DFT results

Within DFT-HSE06, the Si_Hf-Si_Hf associate in hafnium(IV) oxide (HfO2) (No. 29) (charge -1, spin 1/2, about C1 symmetry, nucleus: O with 2 Si at 1.69 to 1.81 Å and 1 Hf at 2.53 Å, 1.69 Å from the atom with the most spin) (remark: this charge is never the stable one; the electron may be partly the host's own) is found to have a ¹⁷O principal hyperfine coupling constant (smallest in magnitude) of -74.0 MHz, a ¹⁷O HFC principal value A_ii (second largest in magnitude) of -75.4 MHz, a principal component of A(¹⁷O) with the largest absolute value of -98.6 MHz and a core correction A_1c to the ¹⁷O Fermi-contact hyperfine coupling of 4.60 MHz. Within DFT-HSE06, the Y_Zr-C_O associate in m-zirconium(IV) oxide (charge 0, spin 1/2, on the O site with 3 Zr at a mean 2.09 Å, about C1 symmetry, nucleus: O with 3 Zr at 2.07 to 2.10 Å, 2.77 Å from the atom with the most spin) is found to have a ¹⁷O principal hyperfine coupling constant (smallest in magnitude) of -8.50 MHz, a ¹⁷O HFC principal value A_ii (second largest in magnitude) of -8.60 MHz, a principal component of A(¹⁷O) with the largest absolute value of -21.4 MHz and a core correction A_1c to the ¹⁷O Fermi-contact hyperfine coupling of 3.28 MHz. Within DFT-HSE06, Hg on Al's site in alpha-Al2O3 (R-3c) (charge +2, spin 1/2, about C1 symmetry, nucleus: O with 3 Al at 1.93 to 2.11 Å and 1 Hg at 2.05 Å, 2.68 Å from the atom with the most spin) is found to have a ¹⁷O principal hyperfine coupling constant (smallest in magnitude) of 2.38 MHz, a ¹⁷O HFC principal value A_ii (second largest in magnitude) of 2.50 MHz, a principal component of A(¹⁷O) with the largest absolute value of -30.7 MHz and a core correction A_1c to the ¹⁷O Fermi-contact hyperfine coupling of 8.91 MHz.